Computed values

An S atom (bonded to 3 Mo at 2.38 to 2.40 Å; 3.2 Å from the defect's centre; 1.5 Å into the monolayer MoS2 from the interface) at an O dangling bond (backed by one Al) (charge -1; 1.3 Å into the amorphous Al2O3 from the interface) in a stack of a-Al<sub>2</sub>O<sub>3</sub>/1L-MoS<sub>2</sub> heterostructure was studied in PBEsol ΔSCF on HSE06+D3(BJ) geometries (remark: atoms' shifts narrowly missed their lab check; one small model of the interface), where its S 2p core-level shift relative to the same atom in the defect-free structure equals -0.25 eV, its initial-state contribution to the S 2p core-level shift relative to the same atom without the defect equals -0.24 eV and its screening part of the defect-induced S 2p core-level shift (same atom, with vs. without the defect) equals -0.01 eV.
A manganese atom occupying an indium lattice site in bixbyite In<sub>2</sub>O<sub>3</sub> (Ia-3) (charge 0, spin 2, on the In site with 6 O at a mean 2.19 Å, about C2 symmetry, nucleus: Mn with 6 O at 1.93 to 2.30 Å, part of the defect and with the most spin) was studied in DD-PBE0 on HSE06 geometries (remark: not checked against measurements), where its nuclear quadrupole coupling constant of ⁵⁵Mn equals 20.2 MHz.
Within PBE0-D3(BJ) on r2SCAN+rVV10 geometries, the reaction Si-N + NH3 → Si-NH2 + H-N of one molecule with one Si-N bond in Si<sub>2</sub>N<sub>2</sub>O in non-crystalline form (one representative bond, length 1.69 Å, reacting Si center with 1 O and 3 N neighbors, departing N with 3 Si at 90° and 156° relative to the bond) (remark: not checked against measurements; a learned potential made the glass) is found to have an energy of the unreacted molecule adjacent to the bond vs. the isolated molecule and guest-free glass of 0.82 eV.
Within PBEsol + Boltzmann transport with a constant mean free path, Li<sub>2</sub>Ni<sub>12</sub>P<sub>7</sub> (P-6) (at the r2SCAN equilibrium geometry) (remark: the same calculation in r2SCAN missed its lab check; so anisotropic that a polycrystal's value can lie far from the mean) is found to have a n<sub>H</sub>(295 K) from the magnitude of the mean Hall coefficient of 3.98 ×10²² cm⁻³ and a Hall mobility per nm of mean free path at 295 K of 0.846 cm²/(V s).
The reaction MoCl5 → MoCl4* + Cl* at a full inhibitor layer of butylphosphonic acid (bound by BuPO3H2 → PC4H10O3* + ½ H2; 5.9 per nm²), less one molecule per cell, on clean Mo(110) (1.54 nm² supercell, gas pressure 10 Pa) was studied in transition-state theory on r2SCAN+rVV10 (remark: not checked against measurements; a product has no bond to the surface, and might desorb; an unconfirmed saddle; each molecule is taken to wait as the bound ion; the adsorbed precursor is ionized, so this holds only at about one per cell; the inhibitors move aside, over an unknown barrier; the product can fall back, so it assumes a further step that takes 1 s; the reference layer relaxed to a lower form; with estimated vibrations), where its log10(net TOF / s⁻¹) at 250 °C, without competing reactions equals -2.6, its log10(net TOF / s⁻¹) at 400 °C, without competing reactions equals -2.3 and its log10(net TOF / s⁻¹) at 550 °C, without competing reactions equals -2.2.
TaP (I4<sub>1</sub>md) was studied in RPBE on rescaled r2SCAN geometries (remark: not checked against measurements), where its ballistic conductance per cross-sectional area of the bulk crystal for [001] transport at 300 K equals 0.0239 ×10¹⁵ S/m².
Within DFT (LDA), polar orthorhombic (Pca21) ZrO2 with Cd on 6.25% of the cation sites and compensating vacancies on 3.12% of the O sites (stress-free, one quasi-random Zr30Cd2O62 cell) (remark: not checked against measurements) is found to have a ⟨ε<sub>∞</sub>⟩ of 5.44.
Within PBEsol ΔSCF on HSE06 geometries, an O atom (bonded to 2 Si at 1.62 Å with an angle of 153°; 5.3 Å into the amorphous SiO2 from the interface) in a stack of nitrided SiO2 on Si0.75Ge0.25(110) strained to Si (remark: atoms' shifts narrowly missed their lab check; one small model of the interface) is found to have a ΔE<sub>B</sub>(O 1s) referenced to the average line position inside the a-SiO<sub>2</sub> layer of 0.01 eV, an initial-state shift ΔE<sub>B</sub> of the O 1s level relative to its mean in the interior of the amorphous SiO<sub>2</sub> of 0.12 eV and an O 1s binding-energy shift due to final-state effects (reference: average line inside the amorphous SiO<sub>2</sub> film) of -0.11 eV.
Within HISS, an O-vacancy defect with 2 added Cl near the interface of amorphous SiO<sub>2</sub> on amorphous InGaZnO<sub>4</sub>, model 2 (0.5 Å into the a-InGaZnO<sub>4</sub> from interface 1) (remark: one site in one model; shallow levels aren't counted; includes a wider rearrangement of the stack) is found to have a Fermi-level-independent charge state in the band gap of amorphous InGaZnO<sub>4</sub> of 0.00 e.
Experiment gives InAs (F-43m) a defect level above the valence band of 23 meV (for Mn, acceptor, InMnAs alloy film, acceptor concentration up to 1.0e18 cm-3). A manganese atom occupying an indium lattice site in ZB InAs was studied in hybrid DFT (HSE06) (remark: spin-orbit coupling matters here, and is left out; may be too deep; less sure for a partly filled d or f shell; this method missed its lab check), where its (1-/0) defect level above the top of the valence band equals 0.13 eV and its (1-/0) defect level below the bottom of the conduction band equals 0.30 eV.
Within rev-vdW-DF2//r2SCAN+rVV10, the reaction Mo(CO)6 → Mo(CO)5* + CO* at a full inhibitor layer of ethanethiol (bound by EtSH → C2H5S* + ½ H2; 6.1 per nm²) on clean W(110) (slab cell with a surface area of 1.48 nm²) (remark: not checked against measurements; the inhibitors move aside, over an unknown barrier) is found to have a TS energy relative to separated reactants of 2.45 eV, a barrier height measured from the adsorbed state of 2.71 eV, a shift of the transition-state energy by the inhibitor, inhibited less uninhibited surface, each at its best site of 7.29 eV and an energy change of reaction from isolated reactants to adsorbed products of 0.29 eV.
the bond scission of adsorbed CHCCHCO that gives CCCHCO* and H* on ruthenium (10-11) was studied in harmonic transition-state theory on optB88-vdW//rev-vdW-DF2 (remark: the same calculation in rev-vdW-DF2 missed its lab check on barriers), where its log10(k<sub>1</sub>/s⁻¹), forward step, T = 200 °C equals 4.2, its log10(k<sub>1</sub>/s⁻¹), forward step, T = 300 °C equals 5.8, its log10(k<sub>1</sub>/s⁻¹), forward step, T = 400 °C equals 7.0, its log10 of the backward rate constant in site⁻¹ s⁻¹ at 300 °C and unit coverages equals 6.4 and its log10 of the reaction probability per gas-surface collision at 300 °C equals 0.0.